Simulation summary

With r2SCAN meta-GGA, we obtain for an O atom (bonded to 3 In and 1 Zn at 2.00 to 2.20 Å) in a-InGaZnO4 (cooling rate 270 K/ps) (defect-free, melt-quenched sample 3) (remark: such values missed their lab check; a learned potential made the glass) a ¹⁷O quadrupolar coupling constant C_Q of 3.33 MHz and a quadrupolar asymmetry parameter ηQ of 0.70.